Calculated properties

| Crystal | Symmetry | System | Theory | Remark | Result |
|---|---|---|---|---|---|
| β-gallium(III) oxide | C2/m, no. 12 | gallium–oxygen divacancy (V_Ga–V_O) | HSE06 hybrid DFT | v_Ga–v_O can rearrange into a lower defect | metastable (1+/0) level relative to the valence band maximum 0.93 eV; metastable donor ionization energy (1+/0) 3.25 eV |
| 4H-silicon carbide | - | phosphorus-fluorine pair (P_C–F_i) | HSE06 hybrid DFT | P_C–F_i(+2) is lower with its parts further apart | metastable (2+/1+) level relative to the valence band maximum 0.96 eV; metastable (2+/1+) level's depth below the conduction band minimum 2.18 eV |